Calculated properties

r²SCAN predicts that U3O8 (space group Cmmm) has a net magnetic moment of 0.18 μB per atom.
SevenNet-0 (machine-learned potential) predicts that Sr2Cu3O5 (space group Cmmm) (+0.8% uniaxial strain along [100]) has an energy relative to the unstrained cell of 0.436 meV/atom and a uniaxial stress, positive in tension of 1.281 GPa.
r²SCAN gives Y3Sc2SiTe5 (space group C2/m) (+1.6% biaxial strain in the (010) plane, other dimensions held) a density of states within about 0.4 eV of the Fermi level of 0.323 states/eV per atom, an energy relative to the unstrained cell of 6.489 meV/atom and a mean in-plane stress, positive in tension of 2.075 GPa.
GGA-PBEsol gives Nb4Al2BC (space group P312) a volume of 14.7 Å³ per atom.
HSE06+D3 gives Zr3PtS6Se2 (space group P3m1) ((0001)-plane biaxial strain: -3%) a theoretical smallest direct gap of 1.857 eV, an energy relative to the unstrained cell of 23.33 meV/atom and a mean in-plane stress, positive in tension of -5.546 GPa.
r2SCAN+rVV10 gives C14H8Se2 (space group P21/c) ((100)-plane biaxial strain: -1%) a mean electron effective mass of 2.13 electron masses.
r2SCAN+rVV10 predicts that MnPt2Se6 (space group C2/m) (spins ferromagnetic) has a lattice constant a of 15.69 Å, a lattice constant b of 3.661 Å, a lattice constant c of 7.171 Å, a density of 7.581 g/cm³, a mean distance to the nearest neighbour of 2.499 Å and a β of the conventional cell of 102.3 °.
SCAN predicts that YGe3 (space group I4/mmm) (on the lattice of YSi3) (remark: doubtful) has a density of states within about 0.4 eV of the Fermi level of 0.383 states/eV per atom.
GGA-PBEsol predicts that Cu2AlBSe4 (space group I-4) has a hole mass (harmonic mean over directions) of 0.396 m_e, a shear modulus (Hill average) of 38.02 GPa, a Young's modulus (Hill average) of 99.31 GPa, an elastic constant C11 of 117.6 GPa and an elastic constant C12 of 66.61 GPa.
GGA-PBEsol gives Ni2Fe2Co2Pd (space group Pm) (Pm site ordering, fraction of unlike pairs = 46%) a net magnetic moment of 1.44 μB per atom.
PET-OMAD-S (machine-learned potential) predicts that Li2V2Se3S (space group P3m1) has an elastic constant C44 of 48.24 GPa, a Poisson's ratio (Hill average) of 0.217, a longitudinal speed of sound in a polycrystal of 5.350 km/s, a transverse speed of sound in a polycrystal of 3.215 km/s and an elastic Debye temperature of 422.8 K.
Experiment gives unstrained CoFe (Pm-3m) a saturation moment per atom of 2.5 μB (0 K). HSE12s predicts that B2 CoFe (space group Pm-3m) (+0.8% strain applied along the [001] axis) has a net magnetic moment of 2.50 μB per atom.